Simulation summary

When an ordered monolayer of the carboxylic acid C12H24O2 (R-COOH → RCOO* + H*, R = undecyl, H* on a surface anion) on adsorbate-free wurtzite-structure ZnO(10$\bar{1}$0) is calculated with BEEF-vdW on rev-vdW-DF2 geometries (remark: not checked against measurements; a small difference, which magnifies errors), the incremental reaction energy per added molecule (2.98 → 3.98 nm⁻², negative if exothermic) is -1.8 eV and the incremental reaction energy per added molecule (3.98 → 4.47 nm⁻², negative if exothermic) is -2.3 eV.
We ran TASK on O_i near the o-Hf$_{0.5}$Zr$_{0.5}$O$_2$(100)/a-SiO$_2$ interface (1.6 Å into the orthorhombic Hf0.5Zr0.5O2 from interface 2, bonded to 2 Hf + 1 O + 1 Zr at charge +2, bonded to 1 Hf + 2 Zr at charge -2) (remark: one site in one model; its depth differs with its charge; the same calculation in HSE06 missed its lab check) and found that its effective correlation energy U_eff at charge state +1 is 0.92 eV.
When the reaction HBr(g) → HBr(surface, split or whole) on 0.8 HBr nm⁻² on initially bare hexagonal La$_2$O$_3$(0001) (1.20 nm² surface cell) is calculated with r2SCAN+rVV10 (remark: not checked against measurements), the average reaction energy from zero to this coverage is -2.10 eV.
We ran HSE06 on V_Ga near the interface of HfO$_2$ with the (110) face of GaAs (depth 5.0 Å in GaAs from interface 2, the lower (110) GaAs face in contact with HfO$_2$, bonded to 4 As) (remark: one site in one model; the defect moves or rebonds away from this site; this method missed its lab check) and found that its a$_{iso}$ (69Ga, atom with the most spin, q = 0) is 1253.5 MHz.
We ran RPBE + harmonic transition-state theory on rescaled rev-vdW-DF2 geometries and vibrations on P diffusion toward the bulk at the Al-terminated RuAl(100) surface (1.4 P atoms/nm², from the most stable surface site to the most stable site 2.15–4.3 Å below the surface) (remark: not checked against measurements; the saddle leads to a state with a displaced host atom) and found that its log10 k (k in s⁻¹) at 200 °C is -30.8, its log10 k (k in s⁻¹) at 300 °C is -23.3 and its log10 k (k in s⁻¹) at 400 °C is -18.0.
When the reaction Y-O + H2 → Y-H + H-O of one molecule with one Y-O bond in Y$_2$O$_3$ glass (representative Y–O bond of 2.49 Å, attacked Y 5-coordinated by O, leaving O bonded to 4 Y at 102°, 114° and 115° to the bond, pristine glass before the molecule arrives) is calculated with r2SCAN+rVV10 (remark: a learned potential made the glass), the Bader charge on the attacked Y atom is 2.18 e and the Bader charge on the leaving O atom is -1.48 e.
When a pair made of interstitial H and vanadium at the Si position in 4H-silicon carbide (4H polytype, charge +2, on the Si site with 4 C at 1.88 to 1.89 Å, atom: V with 4 C at 1.89 to 2.06 Å, 1 H at 1.93 Å and 3 Si at 2.52 Å, part of the defect) is calculated with PBEsol ΔSCF on r2SCAN geometries (remark: such values missed their lab check, which had only other elements; less sure, as charge may have moved towards the hole), the core-level V 2p binding-energy shift relative to vanadium (V, not a vacancy) on Si's site at charge +1 is 0.36 eV.
We ran r2SCAN on Na at the In position in bixbyite indium sesquioxide (In position of site symmetry C2, defect charge -2) and found that its Na displacement from the ideal lattice site is 0.01 Å.
When a Ga atom (bonded to 4 O at 1.82 to 1.86 Å) (the higher in coupling of 2 such) in amorphous Ga2O3 (defect-free, quenched sample 8) is calculated with HSE06 on r2SCAN geometries (remark: such values missed their lab check; a learned potential made the glass), the ⁷¹Ga quadrupole coupling constant (C_Q) is -11.9 MHz.
When Cl on an Al site at the Al-terminated θ-CuAl$_2$(001)/Ta-terminated WC-type TaN(0001) coincidence interface (one solute atom per 1.08 nm², with TaN strained 0.1% and -3.7% to fit a 3:15 surface-cell match at 15° rotation) is calculated with r2SCAN (remark: this method missed its lab check; an idealized interface, with no sites tried inside the TaN; the fracture surfaces are metastable; the host has moments that may be an artifact; the conductor would break within itself first), the change in ideal work of separation per segregant atom, Rice-Wang thermodynamic model, segregant on the CuAl$_2$ fracture surface (negative if embrittling) is -2.64 eV and the change in work of separation per unit area, solute on the CuAl$_2$ fracture surface is -0.39 J/m².
We ran r2SCAN+rVV10//rev-vdW-DF2 on CHC(CF$_3$)O(ads) → CC(CF$_3$)O(ads) + H(ads) on the Rh(100) surface (remark: not checked against measurements) and found that its energy change of the surface reaction, each species adsorbed on its own is 0.24 eV.
We ran DD-PBE0 on HSE06 geometries on a pair made of a Ga vacancy and W at the In position in IGZO (P2/m) (Ga and Zn ordered in rows, charge -1, spin 1/2, on the In site with 6 O at a mean 2.19 Å, about C1 symmetry, nucleus: W with 6 O at 1.80 to 2.10 Å, part of the defect and with the most spin) (remark: sensitive to the k-mesh) and found that its integrated spin magnetization in the atom's Voronoi volume is 0.774 electrons.
We ran r2SCAN on an O atom (bonded to 3 In and 1 Ga; 3.10 Å from the defect) at interstitial H (charge +1; as a hydroxyl; nearest metals In at 2.5 Å, In at 2.5 Å, In at 2.8 Å, In at 3.0 Å and In at 3.1 Å) in amorphous In-Ga oxide (In:Ga = 2:1) (remark: not checked against measurements; a learned potential made the glass; without the cell's charged background, about 0.2 eV higher per unit of positive charge; with the core hole its sign may differ) and found that its initial-state O 1s binding energy relative to the average for oxygen in the defect-free film is 0.51 eV and its initial-state oxygen 1s core-electron binding energy minus that of the same atom without the defect is 0.32 eV.
We ran rev-vdW-DF2 on the band of the skeletal bend at Mo bonded to five C and O (mixed with the skeletal bend at C bonded to Mo and O; 2 modes per cell) at the reacting site after the step Mo(CO)6 → Mo(CO)5* + CO on α-cristobalite SiO2(101) with 4.9 single silanols per nm² (1.6 nm² cell) (remark: not checked against measurements; the product may have lower forms) and found that its IR intensity per cell with the field normal to the surface is 13 km/mol.
When the third transition state in the aqueous oxidation of the Ge-Ge bond of Ge(OH)2-Ge on an edge of a ten-atom cage cut from germanium and capped with H, as on a (100) face (a cluster model of germanium) by peracetic acid (3 further explicit waters, etchant at 1 mol/L, multistep oxidation; at this point: 2 Ge-O bonds form, Ge-Ge breaks and O-O breaks) is calculated with ωB97M-V/SMD//B3LYP-D4 (remark: probably too high, as this functional overestimates saddles with a long O-O bond), the Wiberg bond order (WBO) of the germanium–germanium bond to the leaving group is 0.69, the q$_{IAO}$(central Ge) is 0.97 e, the IAO partial charge of the leaving germanium atom is 0.09 e and the forming-bond Ge–O Wiberg index is 0.06.
When an extra oxygen atom in an interstitial position near the (001) Si/SiO$_2$ boundary (atomistic model 3) (on the a-SiO$_2$ side, 2.4 Å from interface 1, bonds to Si: 2 at charge 0, 2 at charge -2) is calculated with r2SCAN (remark: one site in one model; shallow levels aren't counted; the defect moves or rebonds away from this site; its depth differs with its charge), the charge state of lowest formation energy with E$_F$ at the silicon valence band edge is 0.00 e and the stable charge state with the Fermi level at the conduction band minimum of Si is -2 e.
We ran PBEsol on the band of the Mo-O stretch of O bonded to Al and Mo (one mode per cell) at the reacting site after the step O-MoCl4* + H2O → O-MoCl3(OH)* + HCl (earlier: MoCl5 binds at O-H and loses Cl as HCl) on hydroxylated alpha-Al$_2$O$_3$ (0001) carrying 15.3 × 10¹⁴ bridging OH/cm² (cell area 1.4 nm²) (remark: not checked against measurements; the product may have lower forms) and found that its IR intensity per cell with the field normal to the surface is 130 km/mol.
When an O atom (bonded to 4 In; 3.91 Å from the defect) at an O vacancy (charge +2; the missing O was bonded to 3 In and 1 Zn; nearest metals Zn at 2.1 Å, In at 2.4 Å, In at 2.5 Å, In at 2.6 Å and In at 3.1 Å) in amorphous InZnO_x (In/Zn = 5/1) is calculated with HSE06 on r2SCAN geometries (remark: such values missed their lab check; a learned potential made the glass; the sign means little, as η is near 1), the oxygen-17 quadrupolar coupling C_Q is 1.23 MHz.
We ran r2SCAN on an O atom (bonded to 1 In, 1 Ga and 1 Zn; 1.54 Å from the defect) at interstitial H (charge -1; as a hydroxyl; nearest metals Zn at 2.3 Å, Zn at 2.4 Å, In at 2.6 Å, Ga at 2.6 Å and Ga at 2.7 Å) in a-InGaZnO (In:Ga:Zn = 2:3:1) (remark: not checked against measurements; a learned potential made the glass; metals trap two of the electrons, and in HSE06 such forms are almost never as stable as charge +1; includes a lasting rearrangement of the glass; without the cell's charged background, about 0.2 eV higher per unit of positive charge; with the core hole its sign may differ) and found that its initial-state O 1s binding energy relative to the average for oxygen in the defect-free film is -0.25 eV and its initial-state oxygen 1s core-electron binding energy minus that of the same atom without the defect is 0.00 eV.
We ran PBE0-D3(BJ)/SMD//B3LYP-D4 on the aqueous cleavage of the Si-O bond of Si(OH)3-OH by water (helped by H2PO4⁻) (3 further explicit waters, etchant at 1 mol/L, associative path) (remark: this method missed its lab check; in ωB97M-V/SMD it lies below a neighboring minimum, so is no barrier from that side) and found that its G(TS1) − G(separated reactants) for Si–O bond formation with H transfer at 25 °C is 51.4 kJ mol⁻¹.
We ran binary-encounter-Bethe (BEB) theory on Hartree-Fock orbitals with an ωB97M-V threshold on gaseous InBrI (name: bromoiodoindium) (remark: this method missed its lab check) and found that its peak electron-impact TICS is 13.1 Å².
When an O atom (of a hydroxyl; neighbours Zn at 2.07 Å (which has 5 O), Zn at 2.13 Å (4 O), In at 2.36 Å (6 O); H at 0.968 Å; 0.97 Å from the defect) at interstitial H (charge +1; as a hydroxyl; nearest metals Zn at 2.5 Å, Zn at 2.5 Å, Zn at 2.7 Å, Zn at 2.7 Å and In at 2.8 Å) in amorphous In-Zn oxide (In:Zn = 1:2) (1 eV broadening, energy scale calibrated to ZnO's measured peak) is calculated with LAK with a full core hole on r2SCAN geometries (remark: such values missed their lab check; a learned potential made the glass), the photon energy at which the O K-edge absorption cross section first reaches 0.25 Mb is 533.06 eV, the centroid energy of the O K-edge absorption spectrum between 528 and 548 eV is 539.28 eV, the O K-edge XANES peak energy (peak 1 of 4) is 535.0 eV, the O K-edge absorption peak energy (2nd of 4 peaks) is 537.5 eV, the O K-edge XAS peak energy E$_{peak}$ (3rd of 4) is 540.0 eV and the O K-edge NEXAFS peak position (4th of 4) is 546.7 eV.
When polar orthorhombic (Pca21) HfO$_2$ with Y on 12.5% of the cation sites and compensating vacancies on 3.12% of the O sites (epitaxially strained to the (111) plane of the polar phase at -2% biaxial strain, in its own lowest-energy orientation, single Hf$_{28}$Y$_4$O$_{62}$ SQS) is calculated with r2SCAN (remark: not checked against measurements), the pseudocubic short-axis length is 5.058 Å, the intermediate edge length of the pseudocubic cell is 5.095 Å and the max(a$_{pc}$, b$_{pc}$, c$_{pc}$) is 5.211 Å.
We ran HSE06 on a pair made of W at the Hf position and La at the Zr position in HZO (Pc) (polar orthorhombic phase, Hf and Zr in alternate (001) planes, charge 0, spin 1/2, about C1 symmetry, nucleus: O with 1 W at 2.09 Å, 2 Zr at 2.15 to 2.37 Å and 1 Hf at 2.22 Å, 2.09 Å from the atom with the most spin) and found that its ¹⁷O principal hyperfine coupling constant (smallest in magnitude) is 3.97 MHz, its principal component of A(¹⁷O) with the second-largest magnitude is 5.81 MHz, its largest-magnitude principal value of the ¹⁷O hyperfine tensor is -9.62 MHz and its A$_{iso}$^core(¹⁷O) is 2.25 MHz.